Calculated properties

Formula	Symmetry	Method	Result
calcium metavanadate (CaV2O6)	No. 15	DFT (r2SCAN)	electric field gradient Vzz at Ca -0.94 ×10²¹ V/m²; (Vxx − Vyy)/Vzz at the Ca site 0.30; magnitude of CQ(Ca) 0.927 MHz; Ca NQR frequency ν_NQR (highest line) 0.197 MHz; electric field gradient Vzz at V -3.21 ×10²¹ V/m²; (Vxx − Vyy)/Vzz at the V site 0.53
CsTlNpF6	No. 149	r2SCAN+U	saturation magnetisation μ_0M_s 0.15 T